Simulation summary

Compound  Symmetry  Functional  Result
TlSr2MnCl8  P2/m  r2SCAN+U+rVV10  electron density-of-states effective mass 8.2 m0; CB effective density of states at room temperature 5.9e+20 cm⁻³; energy offset of the next same-spin conduction band 2.55 eV; hole mass 1.1 m0; density-of-states mass md* for holes 3.4 m0; valence band effective density of states Nv at room temperature 1.6e+20 cm⁻³
CsNaRu2O8  C2/m  r2SCAN  electron density-of-states effective mass 8.7 m0; CB effective density of states at room temperature 6.4e+20 cm⁻³; energy offset of the next same-spin conduction band 0.03 eV; hole mass 26 m0; density-of-states mass md* for holes 11 m0; valence band effective density of states Nv at room temperature 9.2e+20 cm⁻³
NaCuNpTe3  Cmcm  r2SCAN+rVV10  electron density-of-states effective mass 3.9 m0; CB effective density of states at room temperature 1.9e+20 cm⁻³; energy offset of the next same-spin conduction band 0.01 eV; hole mass 1.6 m0; density-of-states mass md* for holes 2.1 m0; valence band effective density of states Nv at room temperature 7.6e+19 cm⁻³
La9Ni5O19  Fmm2  r2SCAN+U  electron density-of-states effective mass 3.4 m0; CB effective density of states at room temperature 1.6e+20 cm⁻³; energy offset of the next same-spin conduction band 1.38 eV; hole mass 2.0 m0; density-of-states mass md* for holes 3.8 m0; valence band effective density of states Nv at room temperature 1.8e+20 cm⁻³
Tutton's salt Rb2Ni(SO4)2·6H2O  -  r2SCAN+U  electron density-of-states effective mass 13 m0; CB effective density of states at room temperature 1.2e+21 cm⁻³; energy offset of the next same-spin conduction band 0.00 eV; E_CBM(opposite spin) − E_CBM 0.56 eV; hole mass 8.3 m0; density-of-states mass md* for holes 4.9 m0
Na2TlCrF8  Cmmm  r2SCAN+U  electron density-of-states effective mass 1.1 m0; CB effective density of states at room temperature 2.8e+19 cm⁻³; energy offset of the next same-spin conduction band 0.16 eV; hole mass 42 m0; density-of-states mass md* for holes 15 m0; valence band effective density of states Nv at room temperature 1.4e+21 cm⁻³
LuCu2O4  I41/a  r2SCAN  electron density-of-states effective mass 1.6 m0; CB effective density of states at room temperature 5.1e+19 cm⁻³; energy offset of the next same-spin conduction band 0.49 eV; hole mass 4.8 m0; density-of-states mass md* for holes 7.8 m0; valence band effective density of states Nv at room temperature 5.5e+20 cm⁻³
Ac5Nb2O12  C2/m  r2SCAN  electron density-of-states effective mass 7.0 m0; CB effective density of states at room temperature 4.6e+20 cm⁻³; energy offset of the next same-spin conduction band 0.28 eV; hole mass 15 m0; density-of-states mass md* for holes 10 m0; valence band effective density of states Nv at room temperature 8.2e+20 cm⁻³